DFT results

According to rev-vdW-DF2, the band of the O-H stretch of hydrogen-bonded OH bonded to Hf and Si (one mode per cell) at the reacting site after the step O-H* + (O)2Hf(NEtMe)2* → (O)3Hf(NEtMe)* + HNEtMe (earlier: Hf(NEtMe)4 binds at O-H and loses NEtMe as HNEtMe, then the grafted group loses NEtMe as HNEtMe to another O-H) on SiO₂ (amorphous, surface OH: 4.1 nm⁻²) (1.5 nm² cell) (remark: not checked against measurements; one small patch, and a learned potential made the glass; the product may have lower forms) has an infrared intensity per cell for polarization perpendicular to the surface of 0.2 km/mol.
At the r2SCAN level, the Si dangling bond backed by Si_2O, with added CH₃, in the interface region of HfO₂ on a Si(001) substrate (0.5 Å into the Si from interface 1, the upper (001) face of Si against HfO2) (remark: one site in one model; the site was built around H, so may be tight; a lower structure may be missing; not checked against measurements) shows a passivation reaction energy (negative if exothermic) exchanging atoms with graphite and H2 molecules (Fermi level at mid-gap of Si) of -1.72 eV and a reaction energy for passivation by CH₄ with release of 1/2 H₂ (EF at Si mid-gap, negative = exothermic) of -0.48 eV.
At the PBEsol ΔSCF on r2SCAN geometries level, a Sc_Ga center in CuAu-type In₀.₅Ga₀.₅As (In and Ga in alternate (001) planes (the real alloy is mostly random), charge 0, atom: Ga with 4 As at 2.45 to 2.48 Å, 4.2 Å from the defect) (remark: such values missed their lab check, which had only other elements; one k-point can split like atoms by about 0.3 eV) shows a Ga 2p core-level shift relative to the perfect crystal of -0.02 eV.
According to r2SCAN+rVV10, a gain peak (mostly the umbrella of CH3 bonded to Si) in the infrared difference spectrum (after less before, reacting groups only, field normal to the surface, 20 cm-1 line width) of the step SiMe3(NMe2) → SiMe3* + NMe2* on clean (111) surface of gold (1.2 nm² cell) (remark: such values missed their lab check in r2SCAN+rVV10; the real surface's full reconstruction is left out; the product may have lower forms) has a band position (harmonic approximation) of 1254 cm⁻¹.
According to PBEsol, a single aluminum adatom on copper (111) subjected to 1.5% in-plane biaxial compression (remark: the same calculation in r2SCAN+rVV10 missed its lab check on metal adatoms) has an adsorption energy relative to the free atom (negative = bound) of -3.333 eV.
According to r2SCAN, a (V_O + 2F) defect near the interface of Al₂O₃ with the In₀.₅Ga₀.₅As(110) substrate (0.3 Å into the amorphous Al2O3 from interface 1, the upper (110) face of In0.5Ga0.5As against Al2O3) (remark: one site in one model; shallow levels aren't counted) has an equilibrium defect charge state across the full band gap of In₀.₅Ga₀.₅As of 0.00 e.
According to HSE06, As migration by the vacancy mechanism in zinc-blende InP (F-43m) (path: the lowest for long-range travel, on P's site, paired with a vacancy of P, charge -1) (remark: a rival form or path lies close; the same calculation in r2SCAN missed its lab check) has a migration volume (positive if pressure raises the barrier) of 7.1 Å^3, a strain derivative of the migration barrier for biaxial strain in the (001) plane (tensile positive), minimum over orientations of -127 meV/%, a highest slope of migration energy vs. tensile biaxial strain in the (001) plane among hop orientations of 115 meV/%, a lowest (signed) strain coefficient of the migration energy among orientations, under uniaxial tension along [110] of -101 meV/% and a (∂Em/∂ε)_max over orientations, uniaxial stress along [110], tension positive of 97 meV/%.
According to r2SCAN+rVV10, the reaction O-H* + ZnMe2 → O-ZnMe* + CH4 (first ligand exchange) on hydroxylated m-HfO₂(1̄11) with 2.3 terminal and 2.3 bridging OH per nm² (1.31 nm² cell) (remark: the reference surface relaxed to a lower form; charges from the smooth valence density) has a net Bader charge of the reacting O at the TS of -1.27 e, a net Bader charge of the reacting H at the TS of 0.43 e, a net Bader charge of the reacting Zn at the TS of 1.05 e and a net Bader charge of the reacting C at the TS of -0.41 e.
At the RPBE on r2SCAN geometries level, K in solid solution in Ta₂C (No. 164) (rich limits set by the pure elements or spontaneous vacancies, ignoring other compounds) (remark: the same calculation in r2SCAN missed its lab check) shows a Q (V_Ta mechanism, equilibrium, Ta-rich, from the most stable site) of 7.10 eV and an equilibrium activation energy Q for diffusion via Ta vacancies in the C-rich limit, measured from its lowest-energy site of 6.11 eV.
At the HSE06 on r2SCAN geometries level, an O atom (bonded to 2 In and 2 Ga; 3.94 Å from the defect) at interstitial H (charge -1; as H on metal; nearest metals Ga at 1.7 Å, In at 2.3 Å, Ga at 2.9 Å, Ga at 3.2 Å and In at 3.3 Å) in amorphous oxide of In and Ga in the atomic ratio 3:1 (remark: such values missed their lab check; a learned potential made the glass; usually not the lowest form at this charge) shows a ¹⁷O quadrupolar coupling constant C_Q of -2.53 MHz.
According to rev-vdW-DF2//r2SCAN+rVV10, the reaction Ni(CO)4 → Ni(CO)3* + CO* (dissociative adsorption) on adsorbate-free Pt(111) (1.07 nm² cell) (remark: not checked against measurements; its electronic state is in doubt) has an adsorption energy before reaction (negative if bound) of -2.78 eV, an energy of the product relative to the separated reactants of -3.06 eV and an energy change from the separated reactants to the product, at the best site located of -3.18 eV.
According to r2SCAN, Ta migration by the vacancy mechanism in ZrB2 (P6/mmm) (on Zr's site, paired with a vacancy of Zr, rich limits set by the pure elements or spontaneous vacancies, ignoring other compounds) (remark: this method missed its lab check; may not be converged with the cell's size; diffusion in real samples may be far faster) has an activation energy of diffusion with equilibrium vacancies, Zr-rich of 11.79 eV and an activation energy of diffusion with equilibrium vacancies, B-rich of 8.59 eV.
At the HSE06 level, F_N-Fe_Ga in GaN (charge +1, spin 2, about Cs symmetry, nucleus: Ga with 4 N at 1.91 to 1.96 Å, 3.22 Å from the atom with the most spin, mean of 2 alike) (remark: the isotropic part lacks core polarization) shows a ⁶⁹Ga isotropic hyperfine coupling of 15.3 MHz and an anisotropic part (A∥ − a_iso)/2 of the ⁶⁹Ga hyperfine interaction of 1.10 MHz.
According to DD-r2SCAN, Al_Si-Si_N in β-Si₃N₄ (No. 176) (on the N site with 3 Si neighbours at a mean 1.74 Å, net spin 1 μB at charge -1 and 0 μB at charge -2) (remark: one charge is never the lowest (negative U); the pair isn't bound at some charges) has a mass-weighted atomic displacement between the relaxed -1 and -2 charge states of 2.33 amu^½ Å and a largest atomic displacement between the -1 and -2 charge states of 0.31 Å.
According to LDA, Sn-substituted Pca2₁ ZrO₂, 6.25% of cation sites ((001) film at 0% biaxial strain, one quasi-random Zr30Sn2O64 cell, uniform polarization reversal with the polar and spacer layers swapping roles) (remark: the same calculation in r2SCAN+rVV10 missed its lab check; real films switch at far lower fields) has a forward intrinsic coercive field (maximum-slope estimate from the switching path) of 9.9 MV/cm and an intrinsic Ec from the steepest slope of the path (backward) of 9.9 MV/cm.
According to optB88-vdW//rev-vdW-DF2, Al(N(CH3)2)F adsorbed on Al/Ru-terminated RuAl(110) (remark: the same calculation in rev-vdW-DF2 missed its lab check) has a formation energy relative to Al(s), CH₄(g), NH₃(g), HF(g) and H₂(g) of -2.04 eV.
At the ωB97M-V/SMD//B3LYP-D4 level, the second transition state in the aqueous cleavage of the Si-O bond of Si(OH)3-OH by F⁻ (1 further explicit water, etchant at 1 mol/L, associative path; at this point: Si-O breaks and H transfer) shows a Wiberg bond index of the Si–O bond to the leaving group of 0.16, an IAO atomic charge at the Si centre of 1.96 e and a leaving O atom charge (IAO) of -1.00 e.
At the r2SCAN on r2SCAN+rVV10 geometries level, a Cl atom (bonded to Al) of intact adsorbed AlCl3 on pristine anatase TiO₂(101) (coverage 0.86 per nm²) shows a Bader charge on Cl in the ground state of -0.80 e, a Cl Bader charge (core-hole state, incl. hole charge) of 0.05 e and a Bader electrons gained by the adsorbate upon core-hole creation (overestimates the charge transfer) of 0.13.
According to DD-PBE0 on HSE06 geometries, Mo_In-Fᵢ in bixbyite In₂O₃ (No. 206) (charge 0, spin 1, on the In site with 6 O at a mean 2.19 Å, about C1 symmetry, nucleus: In with 6 O at 2.11 to 2.21 Å, 3.41 Å from the atom with the most spin) has a NQCC of ¹¹⁵In of 188 MHz and a Voronoi spin population of the atom of 0.006 electrons.
At the r2SCAN+rVV10 level, the ligand transfer F* + Zn(acac)2 → acac* + ZnF(acac), which hands acac to a top Zn atom (originally bonded to 4 F and 1 O) on fluorinated wurtzite ZnO (101̄0) surface with an F coverage of 11.9 nm⁻² (1.34 nm² cell) (remark: the surface is metastable, as it has a lower form) shows a length of the newly formed O-Zn bond in the product of 2.04 Å.
At the ωB97M-V//ωB97X-D3(BJ) level, the protonolysis reaction Ta(CH₃)Cl₂F₂(g) + HF(g) → TaCl₂F₃(g) + CH₄(g) (remark: this method missed its lab check on activation energies) shows a 298 K activation enthalpy for the singlet channel measured from the separated-reactant asymptote of 10.7 kJ mol⁻¹.
At the HSE06 level, Hf_Al-Mg_Al in AlN (charge -1, spin 1/2, about Cs symmetry, nucleus: Al with 4 N at 1.87 to 1.91 Å, 3.25 Å from the atom with the most spin) (remark: the isotropic part lacks core polarization) shows a smallest-magnitude principal value of the ²⁷Al hyperfine tensor of 37.2 MHz, a principal ²⁷Al hyperfine coupling of second-largest magnitude of 37.3 MHz and an aluminum-27 A-tensor principal value with the largest magnitude of 42.5 MHz.
According to rev-vdW-DF2, an ordered monolayer of the phosphonic acid C6H7O3P (R-PO(OH)2 → RPO3H* + ½ H2, R = phenyl) on bare Nb(110) (5.21 molecules per nm², 2 per cell) (remark: not checked against measurements) has a bare-substrate work function of 4.69 eV.
According to HSE06 on r2SCAN geometries, an O atom (neighbours Zn at 1.94 Å (which has 4 O), Zn at 2.08 Å (4 O), Zn at 2.09 Å (4 O), In at 2.18 Å (5 O); 2.6 Å from the defect) at interstitial H (charge -1; as H on metal; nearest metals Zn at 1.7 Å, Zn at 1.8 Å, Zn at 2.8 Å, Zn at 3.1 Å and In at 3.5 Å) in amorphous oxide of In and Zn in the atomic ratio 1:1 (remark: such values missed their lab check; a learned potential made the glass; usually not the lowest form at this charge) has a ¹⁷O quadrupolar coupling constant C_Q of 3.24 MHz and a quadrupolar asymmetry of 0.74.
At the DD-r2SCAN level, C on O's site in hexagonal La2O3 (P-3m1) (net spin 1 μB at charge +3 and 2 μB at charge +2, in a metastable form at charge +3) (remark: one charge is never the lowest (negative U); the host also self-traps holes; such values missed their lab check) shows a vertical emission energy for recombination of a valence band hole with the defect in charge state +2 of 1.08 eV and a vertical excitation energy from the VBM to the defect level, initial charge state +3 of 3.56 eV.
At the ωB97M-V/SMD//B3LYP-D4 level, the intermediate in the aqueous cleavage of the Ge-Ge bond of GeH3-GeH3 (a cluster model of germanium) by OH⁻ with N(CH3)4⁺ (3 further explicit waters, etchant at 1 mol/L, its parts already together, direct path with no adduct; at this point: with the bond broken and a new group on the center) shows an IAO atomic charge at the Ge centre of 0.80 e, a leaving Ge atom charge (IAO) of -0.40 e and a bond order (Wiberg) of the new Ge–O linkage of 0.72.
At the transition-state theory on r2SCAN+rVV10 level, the reaction Si-O + NH3 → Si-NH2 + H-O of one molecule with one Si-O bond in amorphous Zn2SiO4 (at one 1.64 Å bond picked as typical, with the attacked Si bonded to 4 O, and the leaving O to 1 Si and 2 Zn at angles of 121° and 125° to the bond) (remark: not checked against measurements; a learned potential made the glass; other bonds change too; the search is unsure in glasses with a metal; the highest of 2 saddles; rough, as the saddle's unstable mode wasn't resolved; a higher saddle may lie on the way; no tunnelling or back reaction) shows a common logarithm of the rate per bond in s⁻¹ at sorption equilibrium with 1 bar of gas at 400 °C of -12.3 and a common logarithm of the rate per bond in s⁻¹ at sorption equilibrium with 1 bar of gas at 900 °C of -5.1.
At the r2SCAN+rVV10 level, Hf₀.₅Zr₀.₅O₂ (monoclinic, P21/c) with anion-site fractions of 3.12% N and 3.12% F (stress-free, one quasi-random Hf16Zr16O60N2F2 cell) shows an effective coordination number of hafnium of 6.7, a mean bond length around Hf of 2.129 Å, an effective coordination number of zirconium of 6.7, a mean bond length around Zr of 2.144 Å, an effective coordination number of oxygen of 3.4 and a mean bond length around O of 2.135 Å.
At the LDA on r2SCAN+rVV10 geometries level, the Al(111)/Al₀.₆₇Sc₀.₃₃N(0001)/Mo(110) capacitor, listed top to bottom, with wurtzite Al₀.₆₇Sc₀.₃₃N, short-circuited (8 cation planes thick, ordered alloy with zigzag chains of the rarer cation, bcc Mo and fcc Al strained to fit the film, abrupt single-domain model, polarized away from the top interface) (remark: the same calculation in HSE06 missed its lab check; an electrode reconstructed) shows an electron Schottky barrier height with polarization pointing away from the interface of 0.72 eV, an n-type Schottky barrier with polarisation pointing towards the interface of 1.14 eV, a hole SBH at the interface on the tail side of the polarization vector of 2.15 eV and a hole barrier height for polarization directed toward the interface of 1.72 eV.
At the LC-ωPBE-D3(BJ)/SMD//B3LYP-D4 level, the aqueous cleavage of the Si-H bond of SiF3-H by NH2O⁻ (3 further explicit waters, etchant at 1 mol/L, associative path) (remark: this method missed its lab check; no saddle was found, so a constrained structure stands in for it) shows a relative Gibbs energy of TS1 (Si-O formation, 25 °C, separated reactants taken as zero) of 39.5 kJ mol⁻¹.
At the PBEsol level, B diffusion along the coincidence interface of Ir(111) with N-terminated TiN(111) (matched at 16:13 surface cells, rotated by 13.9°, TiN strained by 0.8% and 0.8%) (remark: the same calculation in r2SCAN missed its lab check; an idealized interface) shows a segregation energy relative to the most stable site in bulk Ir (negative = favourable) of -1.53 eV.
According to r2SCAN+rVV10, a neutral Pb atom on Si's site in clean Si(001)-(2×1) with a top layer of Ge (2.36 nm² cell) has a bond length averaged over all bonds from a second-atomic-layer Pb atom to the host lattice of 2.70 Å, a mean nearest-neighbour Pb–host distance in the third atomic layer, between dimer rows of 2.61 Å, a mean lead–host bond length in the third atomic layer under a dimer row of 2.82 Å, an average Pb bond length to host neighbours, layer 4 (between dimer rows) of 2.60 Å, a mean Pb–host bond length at a layer-4 site under a dimer row of 2.59 Å and an average Pb–host bond length for Pb in the sixth atomic layer of 2.58 Å.